First-principles data

HSE06 on r2SCAN geometries run on a-Ga-Zn-O (cation ratio Ga:Zn = 5:1), Ga atom (neighbours O at 1.85, 1.89 and 1.91 Å; nearest metal Ga at 3.04 Å; 1.89 Å from the defect) with the most spin in its sphere at an O vacancy (charge +1; the missing O was bonded to 2 Ga and 1 Zn; nearest metals Ga at 1.9 Å, Ga at 2.0 Å, Zn at 2.5 Å, Ga at 3.0 Å and Ga at 3.2 Å) (remark: not checked against measurements; a learned potential made the glass; this method's Ga and In couplings were 30 to 70% too small in two measured radicals; the isotropic part lacks core polarization; this form is never the stable one in HSE06) finished: isotropic average Tr(A)/3 of the ⁶⁹Ga hyperfine tensor = 2018 MHz, principal hyperfine parameter Aii(⁶⁹Ga), smallest by absolute value = 1955 MHz, ⁶⁹Ga hyperfine coupling Ayy (intermediate-magnitude principal value) = 1961 MHz, largest-magnitude principal value of the ⁶⁹Ga hyperfine tensor = 2137 MHz
CCSD(T)//ωB97X-D3(BJ) run on the gas-phase dissociative ionization e⁻ + GeH2MeCl → GeH2Me + Cl⁺ + 2 e⁻ (remark: not checked against measurements) finished: thermodynamic threshold energy at 0 K = 17.14 eV
r²SCAN run on hafnon (hafnium silicate), nearest-neighbor N_{O}–Hᵢ pair, charge +2, C1 symmetry, atom: the defect's H, with 1 N as neighbours finished: highest single-atom vibrational wavenumber with all other atoms frozen = 3183 cm^-1, middle principal Einstein frequency of the atom with the rest of the lattice held fixed = 1383 cm^-1, lowest principal Einstein frequency of the atom with the rest of the lattice held fixed = 897 cm^-1
PBEsol on HSE06 geometries run on wurtzite ZnO (P63mc), Mg on Zn's site next to a vacancy of Zn, charge 0, spin 1, about C1 symmetry, nucleus: Mg with 4 O at 1.89 to 1.98 Å, part of the defect, 3.33 Å from the atom with the most spin finished: ²⁵Mg quadrupolar coupling constant CQ = -5.69 MHz, atomic spin population (Voronoi partitioning) = 0.000 electrons
PBE0-D3(BJ)//ωB97X-D3(BJ) run on the gas-phase dissociative ionization e⁻ + MoF(NH2) → MoF + NH2⁺ + 2 e⁻ (remark: not checked against measurements) finished: thermodynamic threshold energy at 0 K = 14.52 eV
r2SCAN + SOC run on tetragonal rubidium silver fluoride (RbAgF₃) (I4/mcm), after r2SCAN structural relaxation finished: (ρ₀λ)_a, constant mean free path = 43.0 ×10⁻¹⁶ Ω m², ρ₀λ product along c (constant mean free path approximation) = 22.8 ×10⁻¹⁶ Ω m², ρλ product (constant mean free path, from the direction-averaged conductivity) = 33.2 ×10⁻¹⁶ Ω m²
transition-state theory on r2SCAN+rVV10 run on methylated a-SiO₂ (SiOCH model) with 2.8 Si-CH₃ and 1.4 OH per nm², reaction Ru(chd)(CO)3 → Ru(chd)(CO)2* + CO (Ru(chd)(CO)3 = tricarbonyl(1,3-cyclohexadiene)ruthenium), 1.45 nm² supercell, gas pressure 10 Pa (remark: this method missed its lab check on sticking probabilities; one patch of a glass that a learned potential made; the slab may have a lower form; with estimated vibrations) finished: Arrhenius activation energy referenced to the adsorbed state at 250 °C = 1.58 eV, log10 of the forward prefactor in s⁻¹ at 250 °C, with the adsorbed state as the initial state = 12.9, log10 of the forward rate constant from the adsorbed state (s⁻¹) at 250 °C = -2.3, log10 of the backward rate constant (s⁻¹) at 250 °C = 10.3, log10 γ (γ = reaction probability per collision) at 250 °C = -15.1
RPBE//r2SCAN+rVV10 run on H-terminated Si(001)-(2×1) under +3.0% in-plane strain, reaction SiH4(g) + H* → SiH3* + H2(g) (exchange with a surface group; the molecule's Si atom gives one of its own H atoms to the leaving group, and takes the surface's) at a surface Si atom, lateral cell area of 2.51 nm² (remark: not checked against measurements) finished: E_ads of the unreacted molecule (negative = bound) = 0.16 eV, reaction energy ΔE, separated reactants → separated products = 0.01 eV, energy change from separated reactants to products still adsorbed on the surface = 0.01 eV, desorption energy of the gas-phase product = 0.00 eV
r²SCAN run on amorphous phase of InGaZnO₄ (270 K/ps quench), In atom (bonded to 5 O; 3.31 Å from the defect) at an O vacancy (charge +2; the missing O was bonded to 1 In, 1 Ga and 1 Zn; nearest metals Zn at 2.0 Å, In at 2.3 Å, Ga at 2.5 Å, Zn at 3.1 Å and In at 3.3 Å) (remark: such values missed their lab check, which had only other elements; a learned potential made the glass; the sign means little, as η is near 1) finished: ¹¹⁵In quadrupolar coupling constant C_Q = -155 MHz, EFG asymmetry parameter η = 0.93
r2SCAN+rVV10 run on one rhodium atom on free-standing monolayer 1H-MoSe₂ with one molybdenum vacancy (remark: not checked against measurements; leaving the opening costs more) finished: permeation barrier across the sheet, referenced to the lowest-energy site = 4.14 eV
PBE0-D3(BJ)//ωB97X-D3(BJ) run on gaseous AlMe(iBu), name: isobutyl(methyl)aluminium (remark: not checked against measurements) finished: IE_v = 6.77 eV, vertical electron affinity = 0.50 eV, AEA = 0.85 eV, anion VDE = 1.11 eV
optB88-vdW//rev-vdW-DF2 run on the reaction CHC(O)O* → CO2* + CH* on Ir(111) (remark: not checked against measurements) finished: surface reaction energy ΔE, each adsorbate in its own cell = -0.70 eV
LAK on r2SCAN geometries run on a-In-Ga-O (cation ratio In:Ga = 1:5), O atom (bonded to 2 In and 1 Ga; 3.09 Å from the defect) at interstitial H (charge -1; as H on metal; nearest metals Ga at 1.7 Å, In at 2.0 Å, Ga at 3.1 Å, Ga at 3.2 Å and Ga at 3.2 Å) (remark: such values missed their lab check; a learned potential made the glass; usually not the lowest form at this charge; includes a lasting rearrangement of the glass) finished: C_Q(¹⁷O) = 4.99 MHz
LAK on r2SCAN geometries run on amorphous mixed oxide of indium, gallium and zinc in the atomic proportions 1:3:6, Zn atom (bonded to 4 O at 1.97 to 2.03 Å), melt-quench model no. 3, without defects (remark: such values missed their lab check; a learned potential made the glass) finished: zinc-67 quadrupolar coupling C_Q = 17.1 MHz
PBEsol on r2SCAN geometries run on NiAl (Pm-3m), Ga migration by the vacancy mechanism, on Ni's site, paired with a vacancy of Ni, rich limits set by the pure elements or spontaneous vacancies, ignoring other compounds (remark: the same calculation in r2SCAN missed its lab check; an upper bound; diffusion in real samples may be far faster) finished: Ea for diffusion, equilibrium cv, Ni-rich = 3.76 eV, Ea for diffusion, equilibrium cv, Al-rich = 2.64 eV
r2SCAN+rVV10//rev-vdW-DF2 run on SiH(ads) on tetragonal MoSi₂(112), Si termination, lateral cell area: 1.24 nm² (remark: not checked against measurements; may be far too high, as forms that rebuild the surface were set aside) finished: E_form per adsorbate (mean, 4.8 nm⁻², reference states SiH₄(g), H₂(g)) = -0.32 eV
RPBE run on interstitial H in the coincidence interface between Ta-terminated WC-type TaN(0001) and Si-terminated NiSi₂(111), 0.88 nm² of interface per solute atom, surface cell ratio 7:12, relative rotation 10.9°, residual TaN strain -1% / -1% (remark: the same calculation in r2SCAN missed its lab check; an idealized interface, with no sites tried inside the TaN; the conductor would break within itself first) finished: ΔW_sep per solute atom (Rice-Wang), solute on the NiSi₂ fracture surface, negative for embrittlement = -0.10 eV
rev-vdW-DF2 run on the reaction NbCp(CO)2* → Nb(CO)2* + (Cp)* on Si-terminated NbSi2(10-12) (remark: this method puts whole depositions too far uphill) finished: surface reaction energy ΔE, each adsorbate in its own cell = 1.07 eV
LDA run on wurtzite-type Al₀.₆₇Sc₀.₃₃N with lanthanum substituted on 8.33% of the cation sites, (0001) film with εxx = εyy = 0% in the film plane, one Al₂₈Sc₁₆La₄N₄₈ SQS supercell, all dipoles reversed together via the layered hexagonal structure (remark: not checked against measurements) finished: ferroelectric switching barrier = 267.4 meV per formula unit, energy offset of the reversed-polarization state from the starting state, without dopant migration = 12.2 meV per formula unit, ferroelectric polarization Ps along c, half of the total reversal 2P_s = 103.3 μC cm⁻²
r2SCAN on r2SCAN+rVV10 geometries run on amorphous Si₃N₄ bearing 4.3 NH₂ groups and 4.3 NH groups per square nanometer, surface Si atom (bonded to 4 N, and to O of the adsorbate; 1.7 Å below the adsorbate-free surface's top heavy atom) beside intact adsorbed MeCHO, at a coverage of 0.86/nm² (remark: one small patch, and a learned potential made the glass; the surface is metastable, as it has a lower form; at best metastable, as a reacted form is lower) finished: Bader atomic charge q(Si) in the electronic ground state = 3.08 e, final-state partial charge on Si from Bader analysis, including the charge of the core hole = 2.93 e
r²SCAN run on amorphous mixed oxide of indium, gallium and zinc in the atomic proportions 1:1:4, O atom (bonded to 3 Zn; 3.73 Å from the defect) at an O vacancy holding one H (charge -1; as H on metal; the missing O was bonded to 4 Zn; nearest metals Zn at 1.1 Å, Zn at 1.6 Å, Zn at 2.2 Å, Zn at 3.2 Å and Zn at 3.3 Å) (remark: not checked against measurements; a learned potential made the glass; metals trap two of the electrons, and in HSE06 such forms are almost never as stable as charge +1; includes a lasting rearrangement of the glass; without the cell's charged background, about 0.2 eV higher per unit of positive charge; with the core hole its sign may differ) finished: initial-state contribution to the O 1s binding energy shift from the average over O atoms in the defect-free film = -0.25 eV, defect-induced initial-state shift in the O 1s binding energy of the same atom = 0.02 eV
rev-vdW-DF2//r2SCAN+rVV10 run on initially bare Al(110), after adsorbing 8.9 Br per nm², reaction HBr(g) → Br(surface) + 1/2 H2(g), 0.90 nm² cell (remark: r2SCAN+rVV10 missed its lab check; a rebuilt layer, which a real surface needn't reach) finished: average ΔE of reaction over the coverage range from zero to the present coverage = -1.45 eV
ωB97X-D3(BJ) run on gaseous Ti(NHMe)(OMe)3, name: trimethoxo(methylamido)titanium finished: largest O–Ti–O bond angle = 114 degrees
ωB97X-D3(BJ) run on the gas-phase oxidative addition Ru(tmm)(CO)2 + NH3 → RuH(NH2)(tmm)(CO)2, tmm: trimethylenemethane finished: activation entropy ΔS‡ at 298 K and 1 bar for the singlet pathway from isolated reactants = -150.0 J/(mol K), ZPE contribution to ΔH‡ relative to the separated reactants on the singlet surface = -3.1 kJ mol⁻¹
r2SCAN+rVV10 run on layered hexagonal Al₀.₈₃Sc₀.₁₇N doped with 12.5 cat% La, held flat, unstressed, disorder represented by a single Al₃₄Sc₈La₆N₄₈ quasirandom cell (remark: not checked against measurements) finished: ΔE relative to wurtzite = 196.3 meV per formula unit
rev-vdW-DF2 run on Ir(111) under a methylated silica monolayer that faces it with 4 hydroxyl groups per Si8O12 cell, a proxy for a low-k dielectric (remark: not checked against measurements; an idealized interface) finished: work of adhesion of the interface = 0.226 J/m^2
PBE0-D3(BJ)//ωB97X-D3(BJ) run on gas-phase dissociative ionization e⁻ + SiCl3(StBu) → SiCl2(StBu)⁺ + Cl + 2 e⁻ (remark: not checked against measurements) finished: thermodynamic threshold energy at 0 K = 11.38 eV
PBE0-D3(BJ)//ωB97X-D3(BJ) run on gas-phase dissociative ionization e⁻ + Mo(NtBu)2Me2 → Mo(NtBu)Me2⁺ + NtBu + 2 e⁻ (remark: not checked against measurements) finished: thermodynamic threshold energy at 0 K = 11.20 eV
scalar-relativistic MP2 run on neutral Sr atom interacting with a neutral Ru atom in vacuum, lowest-energy electronic solution found, vs. two non-interacting atoms (remark: not checked against measurements) finished: E_int at R = 1 Å = 185.6 eV, E_int at R = 1.1 Å = 113.1 eV, E_int at R = 1.2 Å = 69.00 eV, E_int at R = 1.3 Å = 41.53 eV, E_int at R = 1.4 Å = 24.14 eV, E_int at R = 2 Å = -0.879 eV
PBEsol on rescaled r2SCAN geometries run on Au (Fm-3m), free-standing 0.95 nm thick (111) film, 4 atomic layers (remark: this method missed its lab check on elements' work functions) finished: WF = 5.30 eV
ωB97M(2)//PBE0-D3(BJ) run on gas-phase reaction [Ge(OMe)2]2 → 2 Ge(OMe)2 (remark: not checked against measurements) finished: dissociation enthalpy ΔH at 298 K = 104.1 kJ mol⁻¹
r²SCAN run on orthorhombic titanium palladium silicide (TiPdSi) (Pnma), r2SCAN-relaxed structure, b < a < c finished: specific Sharvin conductance, (111) plane = 0.0749 ×10¹⁵ S/m²